Ga3AlAs2Sb2 (space group P3m1) by DFT (PBEsol) -> density of states within about 0.4 eV of the Fermi level 0.048 states/eV per atom
W3VS4Se4 (space group P-6m2, no. 187) by PBE+D3(BJ) -> density of states within about 0.4 eV of the Fermi level 0.218 states/eV per atom, spin polarisation near the Fermi level -24.08 %, largest spin moment on one atom 0.639 μB
Ta2NbCo9 intermetallic (space group P-3m1, no. 164) by DFT (PBEsol) -> density of states within about 0.4 eV of the Fermi level 1.114 states/eV per atom
copper nickel selenide (CuNiSe2) (space group P3m1, no. 156) by DFT (PBEsol) -> density of states within about 0.4 eV of the Fermi level 0.558 states/eV per atom
SnSi5C4Ge2 (space group P1) by DFT (PBEsol) -> density of states within about 0.4 eV of the Fermi level 0.140 states/eV per atom
CaTaFe4 intermetallic (space group F-43m, no. 216), Hf_Ta center, 1 out of 4 by DFT (PBEsol) -> density of states within about 0.4 eV of the Fermi level 0.829 states/eV per atom, spin polarisation near the Fermi level -0.39 %, net spin moment of the cell 22.57 μB, largest spin moment on one atom 1.667 μB
Au2InGa2 intermetallic (space group P63/mmc, no. 194) by DFT-LDA -> density of states within about 0.4 eV of the Fermi level 0.343 states/eV per atom
AgCuAl (space group Imm2), neutral Cu vacancy, 27-atom cell by DFT (PBEsol) -> density of states within about 0.4 eV of the Fermi level 0.246 states/eV per atom
PtHg4 intermetallic (space group Im-3m, no. 229), Ni_Pt center, 1 out of 5 by r2SCAN meta-GGA -> density of states within about 0.4 eV of the Fermi level 0.196 states/eV per atom
dhcp Cu, neutral B_i center, supercell of 36 atoms by DFT-LDA -> density of states within about 0.4 eV of the Fermi level 0.302 states/eV per atom
ZrTiNO (space group R3m, no. 160), neutral V_Zr center, supercell of 28 atoms by DFT-LDA -> density of states within about 0.4 eV of the Fermi level 0.381 states/eV per atom
WSiC2 (space group P63mc, no. 186) by DFT-LDA -> density of states within about 0.4 eV of the Fermi level 0.404 states/eV per atom
β-Bi2Pd, neutral V_Bi center, supercell of 27 atoms by PBE+D3(BJ) -> density of states within about 0.4 eV of the Fermi level 0.367 states/eV per atom
TaWS2Se2 (space group P-6m2), neutral Li interstitial, 24-atom cell by revTPSS -> density of states within about 0.4 eV of the Fermi level 0.328 states/eV per atom
Ta2TeS3, ultrathin sheet by DFT-LDA (remark: doubtful) -> density of states within about 0.4 eV of the Fermi level 0.624 states/eV per atom
ThIrGa intermetallic (space group P31m, no. 157), Cu_Ir center (next to 3 Ga and 6 Th), 1 out of 9 by r2SCAN meta-GGA -> density of states within about 0.4 eV of the Fermi level 0.575 states/eV per atom
L12 ThRh3, neutral Th_i center, supercell of 32 atoms by r2SCAN+D3(BJ) -> density of states within about 0.4 eV of the Fermi level 0.894 states/eV per atom
Ti (space group Cmmm, no. 65), Hf_Ti center (14-fold site), doped with 8.33% hafnium and biaxially strained by +3% in the (10-10) plane by DFT (PBE) -> density of states within about 0.4 eV of the Fermi level 1.191 states/eV per atom
Ti6IrAu intermetallic (space group Pm-3, no. 200), Cd_Au center, 1 out of 4 by DFT (PBEsol) -> density of states within about 0.4 eV of the Fermi level 1.193 states/eV per atom
platinum nickel silicide (PtNiSi2) (space group Pmc21, no. 26), neutral V_Si center (next to 4 Ni, 2 Pt and 2 Si), supercell of 32 atoms by DFT (PBEsol) -> density of states within about 0.4 eV of the Fermi level 0.257 states/eV per atom
Hf3Ti2N5 (space group R-3m), neutral N vacancy (site 1 of 3), 40-atom cell by DFT (PBE) -> density of states within about 0.4 eV of the Fermi level 0.378 states/eV per atom
tantalum niobium carbide (TaNb3C4) (space group Pm-3m, no. 221) by r2SCAN meta-GGA -> density of states within about 0.4 eV of the Fermi level 0.345 states/eV per atom
Ba2TiNbO6 (space group Cmmm) by DFT (PBE) -> density of states within about 0.4 eV of the Fermi level 0.219 states/eV per atom
niccolite (NiAs), (11-20) slab, thickness t = 9.1 Å by DFT (PBEsol) -> density of states within about 0.4 eV of the Fermi level 0.583 states/eV per atom